DFT results

Crystal	Space group	Case	Functional	Remark	Result
CeC3O6H3	R3m	neutral C interstitial, 26-atom cell, from the pure elements	MACE-MPA-0 (machine-learned potential)	-	ΔEf 2.42 eV
RhPt4Cu7	P-3m1	-	r²SCAN	-	heat of formation -0.10 eV per atom
AsS2	P2_1	-	HSE	-	theoretical width of the largest electronic gap close to EF 2.061 eV; theoretical E_gap (HOMO-LUMO) 2.061 eV
intermetallic Mg4RhPd2Ag	R-3m	neutral Ag_{Pd} defect, 32-atom cell, from the pure elements	OFR2	doubtful: it includes the strain energy of another functional's geometry	ΔEf 0.97 eV
calcium gold antimonide Ca6AuSb2	P-62m	(10-10)-oriented surface, 7.1 Å film	HSE	-	work function φ 2.87 eV
vanadium rhodium silicide V5RhSi2	P-4m2	neutral Va_{Si} defect, 32-atom cell, from the pure elements	GGA-PBEsol	-	ΔEf 4.36 eV
magnesium mercury zinc sulfide MgHgZnS3	P3m1	-	GGA-PBEsol	-	theoretical width of the largest electronic gap close to EF 0.889 eV; theoretical E_gap (HOMO-LUMO) 0.889 eV
barium silver silicide BaAgSi	P6_3/mmc	(11-20)-oriented surface, 6.6 Å film	HISS	-	mean density of states in a window of roughly ±0.2 eV centred on EF 0.473 states/eV per atom
scandium bismuth sulfide Sc4BiS2	P2_1/m	neutral Bi_{Sc} defect (4-fold site), 28-atom cell, from the pure elements	GGA-PBEsol	-	ΔEf 3.57 eV
intermetallic MgTiRh4Zn2	P4/mmm	-	r²SCAN	-	mean density of states in a window of roughly ±0.4 eV centred on EF 0.391 states/eV per atom
Ga4PAs2Sb	I-4	-	r²SCAN	-	mean atomic volume 23.5 A^3/atom
thallium fluoride TlF	-	thin film exposing the (010) face, about 9 Å thick	HSEsol	-	theoretical min. direct gap 4.316 eV
MgLa2GeO6	R-3	Ir substituting for Mg, 1 in 4	GGA-PBEsol	doubtful: it includes the strain energy of another functional's geometry	substitution energy 7.44 eV
intermetallic TaGa2Al	-	thin film exposing the (100) face, about 11 Å thick ({110} on the underlying tetragonal axes), with In for the outermost Al	HSE	-	mean density of states in a window of roughly ±0.2 eV centred on EF 0.309 states/eV per atom
intermetallic AgCu2	P-3m1	Au_{Ag} defect, 1 in 9	SG4	-	mean density of states in a window of roughly ±0.4 eV centred on EF 0.297 states/eV per atom
Y2CoNiB2N2	P-4m2	-	GGA-PBEsol	-	a-axis length 3.451 angstrom; lattice constant c 7.416 angstrom
Pb6S2SeTe3	C2/m	(010)-oriented surface, 6.6 Å film	PET-MAD-S 1.6 (machine-learned potential)	-	E_surf 0.53 J m-2
CoRu3Ag6Cu6	Pm	-	GGA-PBEsol	-	mean separation ⟨d⟩ between cobalt and its 12 closest neighbors 2.670 angstrom; mean separation ⟨d⟩ between ruthenium and its 12 closest neighbors 2.693 angstrom
Ti3Se	I-4	(110) surface, 14.2 Å film	r2SCAN+SOC	-	work function φ 3.20 eV
intermetallic CoPt8	I4/mmm	(110)-oriented surface, 11.7 Å film	GAM	-	magnetic moment per atom 0.60 μ_B/atom
barium calcium magnesium selenide BaCa2MgSe4	Cmcm	-	HSE	-	a-axis length 4.279 angstrom; cell length b 14.43 angstrom; lattice constant c 14.66 angstrom
BaSr2Sc2O6	I4/mmm	(101) surface, 4.0 Å film	SCAN+rVV10	-	EA 1.47 eV
In4SbTe3	I4/mmm	(100) surface, 15.3 Å film	r2SCAN+SOC	doubtful: it includes the strain energy of another functional's geometry	E_surf 0.26 J m-2
ReSTe	P-1	2D slab, 1 layer	rVV10	-	heat of formation -0.23 eV per atom
intermetallic Y5Ir4In	P4/mmm	neutral v_{Ir} defect (13-fold site), 40-atom cell, from the pure elements	r²SCAN	-	ΔEf 1.58 eV
In3S4	I41/amd	-	PBEsol+D3(BJ)	-	mean density of states in a window of roughly ±0.4 eV centred on EF 0.321 states/eV per atom
Cs2GeSeTe	P2_1/m	(010)-oriented surface, 4.4 Å film	r²SCAN	-	EA 1.65 eV
SrHOI	Pnma	(110) surface, 9.2 Å film	HSE	-	EA 2.02 eV
barium titanium iron oxide Ba3TiFe2O9	P-3m1	neutral v_{Fe} defect, 30-atom cell, from the pure elements	GGA-PBEsol	-	ΔEf 5.10 eV
hafnium titanium chromium silicide HfTiCrSi2	Cmmm	-	LDA	doubtful: the cell and its end members may not have kept one structure	Hf2CrSi2–Ti2CrSi2 mixing energy (P4/mbm endmembers as reference) 9.688 meV per atom
TaMoS4	Pmma	-	rVV10	-	mean density of states in a window of roughly ±0.4 eV centred on EF 0.506 states/eV per atom; Hill shear modulus 29.92 GPa; VRH-averaged elastic modulus E 76.03 GPa; isotropic Poisson ratio (VRH) 0.270
hafnium tantalum carbide HfTa5C6	P-3m1	neutral v_{Hf} defect, 48-atom cell	r²SCAN	-	mean density of states in a window of roughly ±0.4 eV centred on EF 0.277 states/eV per atom